First-principles data

With LDA, we obtain for BiSb3S4Se2 [Cm] a m_e* of 0.24 m_0. With r2SCAN, we obtain for HgSb2Se2Cl2 [C2/m, monoclinic] a m_e* of 0.21 m_0. With rVV10, we obtain for MgThIBr5 [Cm, monoclinic] a m_e* of 3.40 m_0. With HSE06+D3(BJ), we obtain for HfSn2S5Se [P3m1, trigonal] a m_e* of 0.50 m_0. With LDA, we obtain for Cs5CuSb2 [R-3m] a m_e* of 0.19 m_0. With r2SCAN, we obtain for AgGa5Te8 [P-42m, tetragonal] (remark: doubtful) a m_e* of 0.14 m_0. Calculations on Cs3Bi3Se5S [Cm, monoclinic] with OFR2 yield a m_e* of 0.20 m_0. Calculations on SrCu2SiS4 [I-42m] with r2SCAN (remark: doubtful) yield a m_e* of 0.51 m_0. Calculations on BeZnS2 [Pmn21, orthorhombic] with PBEsol yield a m_e* of 0.39 m_0. Calculations on FrKTiCl6 [F-43m] with PBEsol yield a m_e* of 2.37 m_0. Calculations on Rb2CdSnCl6 [R-3] with LDA yield a m_e* of 0.39 m_0. With r2SCAN, we obtain for Cs2K2Mg4SbP3 [I4mm, tetragonal] a m_e* of 0.24 m_0. Calculations on Sc2TaNbO8 [P2, monoclinic] with r2SCAN yield a m_e* of 2.10 m_0. With PBEsol, we obtain for NaBe4P3 [R-3m, rhombohedral] a m_e* of 0.35 m_0. Calculations on Hg2SiGeP4 [I-4, tetragonal] with HSE06 yield a m_e* of 0.10 m_0. With r2SCAN, we obtain for Hg2Cd2SeTe3 [Fmm2] (remark: doubtful: the gap is so narrow that the bands may be inverted) a m_e* of 0.02 m_0. Calculations on MgHg3ZnS5 [R3m] with PBEsol yield a m_e* of 0.06 m_0. With PBEsol, we obtain for Y2ZnGeO6 [R3, rhombohedral] a m_e* of 0.47 m_0. With rVV10, we obtain for InSiS3 [P-31m, trigonal] a m_e* of 0.18 m_0. With PBEsol, we obtain for Ca4TeSeF4 [Cmmm, orthorhombic] (remark: doubtful: it relaxed to a cell whose proportions differ from the given one's by over 8%) a m_e* of 1.39 m_0. With mTASK, we obtain for Ag3TaTe4 [P-43m, cubic] a m_e* of 1.20 m_0. Calculations on ScZn2SbS6 [R3, rhombohedral] with PBEsol yield a m_e* of 0.50 m_0. Calculations on BAl2As2Sb [Pm] with mBJ yield a m_e* of 0.39 m_0. With rMGGAC, we obtain for Li2Al2Se3Te [C2, monoclinic] a m_e* of 0.40 m_0.